BiBa3O [No. 221] (-1% biaxial strain in the (111) plane) was studied in vdW-DF3-opt1, where its density of states within about 0.2 eV of the Fermi level equals 0.516 states/eV per atom, its energy relative to the unstrained cell equals 1.698 meV/atom and its mean in-plane stress, positive in tension equals -0.822 GPa.

PdCu6Al7 [P2/m] was studied in r2SCAN, where its formation energy equals -0.30 eV per atom.

HgCd3Se4 [No. 221] was studied in MS-PBEl, where its volume equals 23.4 Å³ per atom.

Within PBEsol, CsLiZrF6 [P312] (-3% biaxial strain in the (0001) plane) is found to have a hole mass (harmonic mean over directions) of 2.091 m_e, an energy relative to the unstrained cell of 5.368 meV/atom and a mean in-plane stress, positive in tension of -1.586 GPa.

Within PBEsol, MgSbTe2Cl [No. 12] (remark: without LO-TO splitting) is found to have a highest zone-center phonon of 250 cm⁻¹.

TiMn2NiO6 [No. 146] was studied in r2SCAN, where its volume equals 10.0 Å³ per atom.

Within HISS, PbAgOBr [No. 129] is found to have a calculated smallest direct gap of 1.633 eV.

D023 MnPd3 [I4/mmm] (-1% biaxial strain in the (100) plane) was studied in r2SCAN, where its density of states within about 0.2 eV of the Fermi level equals 0.702 states/eV per atom, its spin polarisation near the Fermi level equals -30.50 %, its largest spin moment on one atom equals 4.177 μB, its energy relative to the unstrained cell equals 1.399 meV/atom and its mean in-plane stress, positive in tension equals -1.600 GPa. Measurements on unstrained MnPd3 (long-period Cu3Au-type superlattice, I4/mmm) find an ordered moment of 4.1 μB (powder, for Mn, neutron diffraction).

Within PBEsol, Cu2PtMn [No. 123] (at 7.5 GPa) is found to have a calculated band gap of 0.00 eV.

SnZrSe2Te2 [No. 10] was studied in optB88-vdW (remark: doubtful: it includes the strain energy of another functional's geometry), where its formation energy equals -0.65 eV per atom.

Within PBEsol, ZnSrC2O6 [No. 148] is found to have an elastic Debye temperature of 417.4 K.

Within PET-OMat-S (machine-learned potential), NiMn3Hf2 [No. 166] is found to have a formation energy of -0.33 eV per atom.